First-principles data

DFT-r2SCAN run on amorphous InGaZnO_x (In/Ga/Zn molar ratio 1/1/2), O vacancy holding two H (charge +2) (remark: not checked against measurements; a learned potential made the glass; without the cell's charged background, about 0.2 eV higher per unit of positive charge; with the core hole its sign may differ; some sites include a lasting rearrangement of the glass) finished: initial-state O 1s binding-energy shift (averaged over the O other than a hydroxyl's within 4 Å of the defect, relative to the same atoms without it, mean over 5 sites) = 0.16 eV, initial-state O 1s binding-energy shift (averaged over the O other than a hydroxyl's within 4 Å of the defect, relative to the same atoms without it, lowest of 5 sites) = 0.02 eV, initial-state O 1s binding-energy shift (averaged over the O other than a hydroxyl's within 4 Å of the defect, relative to the same atoms without it, highest of 5 sites) = 0.22 eV
DFT-r2SCAN run on amorphous InGaZnO₄, O atom (bonded to 1 In, 1 Ga and 2 Zn; 2.69 Å from the defect) at an O vacancy holding one H (charge -1; as H on metal; the missing O was bonded to 1 In and 2 Ga; nearest metals Ga at 1.5 Å, Zn at 1.6 Å, Zn at 2.3 Å, Ga at 2.5 Å and Ga at 3.0 Å) (remark: not checked against measurements; a learned potential made the glass; metals trap two of the electrons, and in HSE06 such forms are almost never as stable as charge +1; without the cell's charged background, about 0.2 eV higher per unit of positive charge; with the core hole its sign may differ) finished: initial-state O 1s binding-energy shift (relative to its element's mean in the defect-free film) = 0.50 eV, initial-state O 1s binding-energy shift (relative to the same atom without the defect) = 0.12 eV
DFT-r2SCAN run on amorphous InGaZnO_x (In/Ga/Zn molar ratio 1/3/6), O atom (bonded to 1 In and 3 Zn; 2.87 Å from the defect) at interstitial H (charge +1; as a hydroxyl; nearest metals Ga at 2.4 Å, Zn at 2.6 Å, Zn at 2.7 Å, Zn at 2.8 Å and Ga at 3.2 Å) (remark: not checked against measurements; a learned potential made the glass; without the cell's charged background, about 0.2 eV higher per unit of positive charge; with the core hole its sign may differ) finished: initial-state O 1s binding-energy shift (relative to its element's mean in the defect-free film) = 0.16 eV, initial-state O 1s binding-energy shift (relative to the same atom without the defect) = -0.03 eV
DFT-r2SCAN run on amorphous InGaZnO_x (In/Ga/Zn molar ratio 10/1/1), O atom (bonded to 4 In; 2.85 Å from the defect) at interstitial H (charge -1; as H on metal; nearest metals In at 1.9 Å, In at 2.2 Å, In at 2.5 Å, In at 3.4 Å and In at 3.6 Å) (remark: not checked against measurements; a learned potential made the glass; usually not the lowest form at this charge; includes a lasting rearrangement of the glass; without the cell's charged background, about 0.2 eV higher per unit of positive charge; with the core hole its sign may differ) finished: initial-state O 1s binding-energy shift (relative to its element's mean in the defect-free film) = 0.21 eV, initial-state O 1s binding-energy shift (relative to the same atom without the defect) = 0.29 eV
DFT-r2SCAN run on amorphous InGaZnO_x (In/Ga/Zn molar ratio 4/2/3), O atom (bonded to 2 In and 1 Zn; to 3 In and 1 Zn without the defect; 2.69 Å from the defect) at interstitial H (charge -1; as a hydroxyl; nearest metals Zn at 2.3 Å, Zn at 2.5 Å, Zn at 2.7 Å, In at 2.7 Å and In at 2.8 Å) (remark: not checked against measurements; a learned potential made the glass; it may ionize in a larger cell; metals trap two of the electrons, and in HSE06 such forms are almost never as stable as charge +1; without the cell's charged background, about 0.2 eV higher per unit of positive charge; with the core hole its sign may differ) finished: initial-state O 1s binding-energy shift (relative to its element's mean in the defect-free film) = 0.01 eV, initial-state O 1s binding-energy shift (relative to the same atom without the defect) = 0.08 eV
DFT-r2SCAN run on amorphous InGaZnO_x (In/Ga/Zn molar ratio 2/1/1), O atom (bonded to 2 In, 1 Ga and 1 Zn; to 2 In and 1 Ga without the defect; 3.19 Å from the defect) at interstitial H (charge -1; as a hydroxyl; nearest metals In at 2.4 Å, In at 2.6 Å, Zn at 2.6 Å, In at 2.6 Å and In at 3.3 Å) (remark: not checked against measurements; a learned potential made the glass; it may ionize in a larger cell; metals trap two of the electrons, and in HSE06 such forms are almost never as stable as charge +1; without the cell's charged background, about 0.2 eV higher per unit of positive charge; with the core hole its sign may differ) finished: initial-state O 1s binding-energy shift (relative to its element's mean in the defect-free film) = -0.05 eV, initial-state O 1s binding-energy shift (relative to the same atom without the defect) = -0.06 eV
DFT-r2SCAN run on amorphous InGaZnO_x (In/Ga/Zn molar ratio 2/1/2), O atom (bonded to 2 In and 1 Zn; 2.94 Å from the defect) at interstitial H (charge -1; as H on metal; nearest metals Zn at 1.7 Å, In at 1.8 Å, In at 2.4 Å, In at 3.1 Å and Zn at 3.6 Å) (remark: not checked against measurements; a learned potential made the glass; usually not the lowest form at this charge; without the cell's charged background, about 0.2 eV higher per unit of positive charge; with the core hole its sign may differ) finished: initial-state O 1s binding-energy shift (relative to its element's mean in the defect-free film) = -0.68 eV, initial-state O 1s binding-energy shift (relative to the same atom without the defect) = -0.30 eV
DFT-r2SCAN run on amorphous InGaZnO_x (In/Ga/Zn molar ratio 3/1/2), O atom (bonded to 1 In, 1 Ga and 1 Zn; 3.77 Å from the defect) at interstitial H (charge +1; as a hydroxyl; nearest metals In at 2.6 Å, In at 2.7 Å, In at 2.7 Å, Zn at 2.9 Å and Ga at 3.0 Å) (remark: not checked against measurements; a learned potential made the glass; the structure isn't a minimum in HSE06; without the cell's charged background, about 0.2 eV higher per unit of positive charge; with the core hole its sign may differ) finished: initial-state O 1s binding-energy shift (relative to its element's mean in the defect-free film) = -0.37 eV, initial-state O 1s binding-energy shift (relative to the same atom without the defect) = -0.08 eV
DFT-r2SCAN run on a-InZnO (In:Zn = 1:3), O atom (bonded to 2 In and 2 Zn; 3.33 Å from the defect) at an O vacancy holding one H (charge -1; as H on metal; the missing O was bonded to 4 Zn; nearest metals Zn at 1.3 Å, Zn at 1.7 Å, Zn at 1.7 Å, Zn at 2.8 Å and In at 3.3 Å) (remark: not checked against measurements; a learned potential made the glass; it may ionize in a larger cell; metals trap two of the electrons, and in HSE06 such forms are almost never as stable as charge +1; includes a lasting rearrangement of the glass; without the cell's charged background, about 0.2 eV higher per unit of positive charge; with the core hole its sign may differ) finished: initial-state O 1s binding-energy shift (relative to its element's mean in the defect-free film) = -0.03 eV, initial-state O 1s binding-energy shift (relative to the same atom without the defect) = -0.03 eV
DFT-r2SCAN run on amorphous In-Ga-Zn oxide (In:Ga:Zn = 5:1:3), O atom (bonded to 3 In and 1 Zn; 3.28 Å from the defect) at interstitial H (charge +1; as a hydroxyl; nearest metals In at 2.3 Å, In at 2.5 Å, In at 2.6 Å, Ga at 2.6 Å and In at 3.2 Å) (remark: not checked against measurements; a learned potential made the glass; without the cell's charged background, about 0.2 eV higher per unit of positive charge; with the core hole its sign may differ) finished: initial-state O 1s binding-energy shift (relative to its element's mean in the defect-free film) = 0.21 eV, initial-state O 1s binding-energy shift (relative to the same atom without the defect) = 0.12 eV
DFT-r2SCAN run on a-InGaO (In:Ga = 3:1), O atom (bonded to 4 In; 2.96 Å from the defect) at an O vacancy holding one H (charge +1; as H on metal; the missing O was bonded to 3 In; nearest metals In at 2.0 Å, In at 2.1 Å, In at 2.2 Å, In at 3.7 Å and In at 3.7 Å) (remark: not checked against measurements; a learned potential made the glass; without the cell's charged background, about 0.2 eV higher per unit of positive charge; with the core hole its sign may differ) finished: initial-state O 1s binding-energy shift (relative to its element's mean in the defect-free film) = 0.15 eV, initial-state O 1s binding-energy shift (relative to the same atom without the defect) = 0.23 eV